First-principles data

PBEsol run on RbInS2 (space group I-42d) finished: hole mass (harmonic mean over directions) = 0.760 m_e
SevenNet-0 (machine-learned potential) run on KLiTa2O6 (space group C2) finished: volume = 14 Å³/atom
PBEsol run on β-SbO2 (space group C2/c) finished: formation energy = -1.5 eV/atom; vs lab value: SbO2 (phase not stated): formation enthalpy -447.99 kJ/mol (298 K)
r²SCAN run on CsGeBrI2 (space group P4/mmm), lattice fixed to that of CsGeClI2 finished: elastic constant C33 = 77.26 GPa, elastic constant C44 = 12.83 GPa, Poisson's ratio (Hill average) = 0.263, longitudinal speed of sound in a polycrystal = 3.150 km/s, transverse speed of sound in a polycrystal = 1.787 km/s, elastic Debye temperature = 176.1 K
PBEsol run on AuScO2 (space group P6_3/mmc), +3% (0001) biaxial strain (remark: doubtful) finished: mean distance to the nearest neighbour = 2.053 Å, shortest distance from O to its first shell of neighbours = 2.026 Å
HSE06@PBE run on In4TeSeS2, sheet finished: computed band gap = 1.9 eV
PBEsol+SOC run on CoNiSnSi (space group P4mm), -1.5% biaxial strain in the (001) plane (remark: doubtful) finished: density of states within about 0.2 eV of the Fermi level = 0.530 states/eV per atom
PET-OMat-S (machine-learned potential) run on Cu2SSe (space group R-3m) finished: formation energy = -0.1 eV/atom
LDA run on Ga3AlP3As (space group Cm) finished: computed band gap = 1.4 eV
MACE-MPA-0 (machine-learned potential) run on FeCo (space group Pm-3m) (remark: without LO-TO splitting) finished: highest zone-center phonon frequency = 223 cm-1
PBE run on Si2CGe (space group P3m1), +2% biaxial strain parallel to (10-10), zero out-of-plane strain finished: mean distance to the nearest neighbour = 2.073 Å, shortest distance from Si to its first shell of neighbours = 1.948 Å, longest distance from Si to its first shell of neighbours = 2.103 Å
RPBE run on SrCaAl4Si4 (space group P2/m), -3% (001) biaxial strain (remark: doubtful) finished: density of states within about 0.2 eV of the Fermi level = 0.090 states/eV per atom